Calculated properties

Y2O2BrI (No. 99), [110]–[001] shear strain: +6.75% | HLE17 | calculated band gap: 4.15 eV
YZn2AlGa (No. 22) | r²SCAN | density: 5.850 g/cm³ | mean distance to the nearest neighbour: 2.588 Å | mean distance from Ga to its 4 nearest neighbours: 2.548 Å | mean distance from Al to its 4 nearest neighbours: 2.548 Å
Sc2In2AlN5 (R-3m) | GGA-PBEsol | elastic Debye temperature: 648.8 K
Co2Ni2GaHg3 (Fmmm) | MACE-MPA-0 (machine-learned potential) | elastic Debye temperature: 220.3 K